DFT results

[ωB97M-V/C-PCM//B3LYP-D4] Si(NH2)3-NHSiH3 + H3PO4 reaction in water (Si–N bond breaking, silicon nitride cluster model), associative pathway, 3 additional explicit waters, etchant concentration 1 mol/L (remark: this method missed its lab check): Gibbs energy of the third intermediate relative to the separated reactants (adduct, 25 °C) = -5.8 kJ/mol, Gibbs energy of the fourth transition state relative to the separated reactants (2 H transfers, 25 °C) = 5.1 kJ/mol, Gibbs energy of the fourth intermediate relative to the separated reactants (adduct, 25 °C) = -37.8 kJ/mol, Gibbs energy of the fifth transition state relative to the separated reactants (Si-N breaks, 25 °C) = -19.2 kJ/mol, Gibbs energy of the product complex relative to the separated reactants (25 °C) = -78.1 kJ/mol
[ωB97M-V/C-PCM//B3LYP-D4] the aqueous cleavage of the Si-N bond of Si(NH2)3-N(SiH3)2 (a cluster model of silicon nitride) by NH2OH (by its O), 3 further explicit waters, etchant at 1 mol/L, associative path (remark: this method missed its lab check): Gibbs energy of the third intermediate relative to the separated reactants (adduct, 25 °C) = 11.5 kJ/mol, Gibbs energy of the fourth transition state relative to the separated reactants (Si-N breaks, 25 °C) = 73.1 kJ/mol, Gibbs energy of the product complex relative to the separated reactants (25 °C) = -13.2 kJ/mol
[r2SCAN-D4/SMD//B3LYP-D4] F⁻ attack on a Si(OSiH3)2F-OSiH3 cluster representing SiO2 with Si–O bond rupture in aqueous medium, associative pathway, 3 additional explicit waters, etchant concentration 1 mol/L (remark: this method missed its lab check): Gibbs energy of the third intermediate relative to the separated reactants (adduct, 25 °C) = 51.4 kJ/mol, Gibbs energy of the fourth transition state relative to the separated reactants (Si-O breaks, 25 °C) = 54.1 kJ/mol, Gibbs energy of the product complex relative to the separated reactants (25 °C) = 12.4 kJ/mol
[ωB97M-V/SMD//B3LYP-D4] Zr–O cleavage reaction Zr(OH)3–OSi(OH)3 + H2O2 in water (zirconium silicate cluster model, O–O bond unbroken), 3 extra explicit H2O, [etchant] = 1 M, incoming ligand coordinates to the metal first (remark: this method missed its lab check; includes the metal's uptake of water; the metal may hold too few waters; forms with a further bridge, which can be much lower, were left out): Gibbs energy of the third intermediate relative to the separated reactants (with the bond whole and a new group other than water on the metal, 25 °C) = -16.4 kJ/mol, Gibbs energy of the fourth transition state relative to the separated reactants (Zr-O breaks, 25 °C) = -0.3 kJ/mol, Gibbs energy of the product complex relative to the separated reactants (25 °C) = -7.8 kJ/mol
[ωB97M-V/SMD//B3LYP-D4] the aqueous cleavage of the Si-N bond of Si(NH2)2(OH)-NHSiH3 (a cluster model of silicon nitride) by water (helped by H2PO4⁻), 3 further explicit waters, etchant at 1 mol/L, associative path (remark: this method missed its lab check): Gibbs energy of the third intermediate relative to the separated reactants (adduct, 25 °C) = -12.1 kJ/mol, Gibbs energy of the fourth intermediate relative to the separated reactants (adduct, 25 °C) = -39.2 kJ/mol, Gibbs energy of the fifth transition state relative to the separated reactants (Si-O breaks, 25 °C) = 10.3 kJ/mol, Gibbs energy of the fifth intermediate relative to the separated reactants (adduct, 25 °C) = -30.8 kJ/mol, Gibbs energy of the sixth transition state relative to the separated reactants (H transfer, 25 °C) = -3.4 kJ/mol, Gibbs energy of the sixth intermediate relative to the separated reactants (adduct, 25 °C) = -9.8 kJ/mol
[ωB97M-V/C-PCM//B3LYP-D4] the aqueous cleavage of the In-As bond of In(OH)2(H2O)-AsH2 (a cluster model of InAs) by acetic acid, 3 further explicit waters, etchant at 1 mol/L, a path on which the metal first binds the new group (remark: this method missed its lab check; includes the metal's uptake of water; the metal may hold too few waters): Gibbs energy of the third intermediate relative to the separated reactants (with the bond whole and a new group other than water on the metal, 25 °C) = 9.5 kJ/mol, Gibbs energy of the product complex relative to the separated reactants (25 °C) = -9.5 kJ/mol
[ωB97M-V/C-PCM//B3LYP-D4] aqueous reaction Si(OH)3-NH2 + F⁻ (Si–N cleavage, SiN_x cluster model), associative pathway, 3 additional explicit waters, etchant concentration 1 mol/L (remark: this method missed its lab check): Gibbs energy of the third intermediate relative to the separated reactants (adduct, 25 °C) = 11.9 kJ/mol, Gibbs energy of the fourth transition state relative to the separated reactants (Si-N breaks, 25 °C) = 16.1 kJ/mol, Gibbs energy of the product complex relative to the separated reactants (25 °C) = -22.9 kJ/mol
[ωB97M-V/C-PCM//B3LYP-D4] Si(NHSiH3)2F-NHSiH3 + NH3 reaction in water (Si–N bond breaking, silicon nitride cluster model), associative pathway, 3 additional explicit waters, etchant concentration 1 mol/L (remark: this method missed its lab check): Gibbs energy of the third intermediate relative to the separated reactants (adduct, 25 °C) = 62.4 kJ/mol, Gibbs energy of the fourth transition state relative to the separated reactants (Si-N breaks, 25 °C) = 74.4 kJ/mol, Gibbs energy of the product complex relative to the separated reactants (25 °C) = 4.2 kJ/mol
[LC-ωPBE-D3(BJ)/SMD//B3LYP-D4] the aqueous cleavage of the Si-N bond of SiF3-N(SiH3)2 (a cluster model of silicon nitride) by HCl, 3 further explicit waters, etchant at 1 mol/L, its parts already together, associative path (remark: this method missed its lab check): Gibbs energy of the third intermediate relative to the separated reactants (adduct, 25 °C) = 12.8 kJ/mol, Gibbs energy of the fourth transition state relative to the separated reactants (Si-Cl forms and H transfer, 25 °C) = 47.9 kJ/mol, Gibbs energy of the fourth intermediate relative to the separated reactants (adduct, 25 °C) = 28.3 kJ/mol, Gibbs energy of the fifth transition state relative to the separated reactants (Si-N breaks, 25 °C) = 43.1 kJ/mol, Gibbs energy of the product complex relative to the separated reactants (25 °C) = 3.7 kJ/mol
[ωB97M-V/C-PCM//B3LYP-D4] aqueous cleavage of the Si-N bond of Si(NH2)3-N(SiH3)2 (a cluster model of silicon nitride) by acetic acid, associative pathway, 3 additional explicit waters, etchant concentration 1 mol/L (remark: this method missed its lab check): Gibbs energy of the third intermediate relative to the separated reactants (adduct, 25 °C) = -7.8 kJ/mol, Gibbs energy of the fourth transition state relative to the separated reactants (Si-N breaks, 25 °C) = 67.8 kJ/mol, Gibbs energy of the product complex relative to the separated reactants (25 °C) = -33.2 kJ/mol
[ωB97M-V/C-PCM//B3LYP-D4] Si–N bond scission by H3PO4 in water for the SiH(NH2)2–NHSiH3 cluster model of H-rich SiN_x or polysilazane, associative pathway, 3 additional explicit waters, etchant concentration 1 mol/L (remark: this method missed its lab check): Gibbs energy of the third intermediate relative to the separated reactants (adduct, 25 °C) = -39.7 kJ/mol, Gibbs energy of the fourth intermediate relative to the separated reactants (adduct, 25 °C) = -75.1 kJ/mol, Gibbs energy of the fifth transition state relative to the separated reactants (Si-N breaks, 25 °C) = -45.1 kJ/mol, Gibbs energy of the product complex relative to the separated reactants (25 °C) = -87.2 kJ/mol
[ωB97M-V/C-PCM//B3LYP-D4] bond-cleaving attack of HF, accompanied by HCl, on the Si–N bond of the Si3N4 cluster model Si(NH2)3-NHSiH3 in water, associative reaction path, 1 M etchant as a preformed complex, 3 added explicit waters (remark: this method missed its lab check): Gibbs energy of the third intermediate relative to the separated reactants (adduct, 25 °C) = -160.0 kJ/mol, Gibbs energy of the fourth transition state relative to the separated reactants (H transfer, 25 °C) = -119.6 kJ/mol, Gibbs energy of the fourth intermediate relative to the separated reactants (adduct, 25 °C) = -111.8 kJ/mol, Gibbs energy of the fifth transition state relative to the separated reactants (H transfer, 25 °C) = -111.5 kJ/mol, Gibbs energy of the fifth intermediate relative to the separated reactants (adduct, 25 °C) = -127.9 kJ/mol, Gibbs energy of the sixth transition state relative to the separated reactants (Si-N breaks, 25 °C) = -103.5 kJ/mol